DFT results

Q: What does HSE06 ΔSCF on r2SCAN geometries give for Cu on La's site in hexagonal La2O3 [P-3m1] (charge -2, atom: O with 1 Cu at 1.85 Å and 3 La at 2.39 to 2.46 Å, 1.8 Å from the defect) (remark: such values missed their lab check)?
A: The O 1s binding energy shift with respect to the corresponding site in the pristine bulk is 0.17 eV and the O 1s binding energy minus its site-averaged value in the defect-free lattice is 0.31 eV.

Task: estimate the HSE06 ΔSCF result for an O atom (bonded to 3 Al at 1.78 to 1.81 Å; 2.6 Å from the defect's centre; 5.3 Å into the amorphous Al2O3 from the other interface) at an O vacancy with added N (charge -1; 5.4 Å into the amorphous Al2O3 from the interface) in a stack of a-Al2O3/a-InGa3Zn2O8 stack (remark: atoms' shifts narrowly missed their lab check; one small model of the interface; includes a wider rearrangement of the stack).
Answer: O 1s chemical shift from the average binding energy in the bulk-like region of the amorphous Al2O3 in the absence of the defect -0.40 eV

Q: What does r2SCAN ΔSCF on HSE06 geometries give for an O atom (bonded to 3 Zr at 2.04 to 2.48 Å and 1 Hf at 2.07 Å; 0.2 Å from the defect's centre; 2.7 Å into the amorphous Hf0.5Zr0.5O2 from the SiO2/Hf0.5Zr0.5O2 interface nearest the channel's lower face) at an O vacancy (charge +2; 2.8 Å into the amorphous Hf0.5Zr0.5O2 from the SiO2/Hf0.5Zr0.5O2 interface nearest the channel's lower face) in a stack of Hf0.5Zr0.5O2/SiO2/(001) Si heterostructure (remark: atoms' shifts narrowly missed their lab check; one small model of the interface; atoms move off their sites; the defect has rebonded away from its first site; a final state kept from drawing electrons into an empty level)?
A: The ΔBE (O 1s, same atom, with defect minus without) is 1.14 eV.

Task: estimate the r2SCAN ΔSCF on HSE06 geometries result for an O atom (bonded to 3 Al at 1.75 to 1.88 Å; 4.2 Å from the defect's centre; 5.3 Å into the amorphous Al2O3 from the other interface) at interstitial H (charge +1; 5.1 Å into the amorphous Al2O3 from the interface) in a stack of amorphous Al2O3 on amorphous SiO2 (remark: atoms' shifts narrowly missed their lab check; one small model of the interface; includes a wider rearrangement of the stack).
Answer: ΔBE (O 1s, same atom, with defect minus without) 0.41 eV

Q: What does all-electron r2SCAN ΔSCF on r2SCAN+rVV10 geometries give for an O atom (bonded to N) of gaseous nitrous oxide (N2O) (isolated molecule)?
A: The O 1s XPS peak shift in binding energy, referenced to O with 2 bonded H neighbours in H2O vapour is 1.85 eV.

Q: What does HSE06 ΔSCF give for an O atom (bonded to 4 Hf at 2.11 to 2.33 Å; 6.0 Å into the amorphous HfO2 from the interface) in a stack of a-HfO2/a-InGa3Zn2O8 stack (remark: atoms' shifts narrowly missed their lab check; one small model of the interface)?
A: The O 1s chemical shift from the average binding energy in the bulk-like region of the amorphous HfO2 is -0.27 eV.

Task: estimate the r2SCAN ΔSCF on HSE06 geometries result for an O atom (bonded to 2 Zn at 1.92 to 1.97 Å and 2 In at 2.13 to 2.35 Å; 5.0 Å from the defect's centre; 2.9 Å into the amorphous InGaZn4O7 from the interface) at an O vacancy (charge 0; 0.6 Å into the amorphous InGaZn4O7 from the interface) in a stack of a-HfO2/a-InGaZn4O7 stack (remark: atoms' shifts narrowly missed their lab check; one small model of the interface).
Answer: ΔBE (O 1s, same atom, with defect minus without) 0.02 eV

Q: What does LAK ΔSCF on r2SCAN geometries give for an O atom (neighbours Ga at 1.88 Å (which has 4 O), In at 2.17 Å (5 O), Zn at 2.25 Å (4 O), In at 2.33 Å (6 O); 2.38 Å from the defect) at an O vacancy holding one H (charge +1; as H on metal; the missing O was bonded to 2 Ga and 1 Zn; nearest metals Ga at 1.8 Å, Zn at 1.9 Å, Ga at 2.8 Å, Ga at 3.2 Å and In at 3.5 Å) in amorphous mixed oxide of indium, gallium and zinc in the atomic proportions 10:1:1 (remark: not checked against measurements; a learned potential made the glass; without the cell's charged background, about 0.2 eV higher per unit of positive charge)?
A: The O 1s chemical shift in binding energy, referenced to the average of all O sites in the defect-free film is 0.63 eV.

Task: estimate the HSE06 ΔSCF result for an O atom (bonded to 1 Si at 1.61 Å and 1 Al at 1.76 Å with an angle of 131°; 3.0 Å from the defect's centre; 0.2 Å into the amorphous Al2O3 from the interface) at a Si dangling bond (backed by two Si and one O) with P in place of the Si (charge -1; spin moment 1 μB; 0.8 Å into the Si from the interface) in a stack of Si(001)–Al2O3 interface (remark: atoms' shifts narrowly missed their lab check; one small model of the interface; the mean of any spin-split line; includes a wider rearrangement of the stack).
Answer: O 1s chemical shift from the average binding energy in the bulk-like region of the amorphous Al2O3 in the absence of the defect -1.63 eV

Task: estimate the r2SCAN ΔSCF on r2SCAN+rVV10 geometries result for an O atom (in ClOP; bonded to P; accepting 2 H bonds from O) of the adsorbed product of the step O-H* + O-POCl2* → (O)2POCl* + HCl (earlier: POCl3 binds at O-H and loses Cl as HCl) on amorphous SiO2 with 4.1 OH per nm² (coverage 0.69 per nm²) (remark: not checked against measurements; one small patch, and a learned potential made the glass; the surface is metastable, as it has a lower form; the product may have lower forms).
Answer: O 1s core-electron binding energy shift (ΔCEBE) relative to O bound to P in an isolated POCl3 molecule -0.21 eV, initial-state component of the O 1s binding energy shift with respect to O bound to P in gaseous POCl3 0.24 eV and final-state component ΔE_final of the O 1s shift from O bonded to P in POCl3 gas -0.45 eV

Q: What does PBEsol ΔSCF on r2SCAN geometries give for the S_O–Zr_Hf pair in monoclinic hafnium dioxide [P21/c] (charge +2, on the O site with 3 Hf at 2.04 to 2.14 Å, atom: O with 1 S at 1.71 Å, 2 Hf at 2.15 to 2.24 Å and 1 Zr at 2.28 Å, 1.7 Å from the defect) (remark: such values missed their lab check)?
A: The O 1s binding energy shift with respect to the corresponding site in the pristine bulk is 2.40 eV and the O 1s binding energy minus its site-averaged value in the defect-free lattice is 2.17 eV.

Task: estimate the HSE06 ΔSCF on r2SCAN geometries result for an O atom (neighbours Zn at 1.84 Å (which has 4 O), Ga at 1.96 Å (4 O), In at 2.11 Å (5 O), Zn at 2.16 Å (5 O); 2.35 Å from the defect) at interstitial H (charge -1; as H on metal; nearest metals Ga at 1.8 Å, In at 2.1 Å, Ga at 2.5 Å, Zn at 2.6 Å and Ga at 2.6 Å) in amorphous mixed oxide of indium, gallium and zinc in the atomic proportions 1:3:2 (remark: not checked against measurements; a learned potential made the glass; usually not the lowest form at this charge; without the cell's charged background, about 0.2 eV higher per unit of positive charge).
Answer: O 1s chemical shift in binding energy, referenced to the average of all O sites in the defect-free film -0.74 eV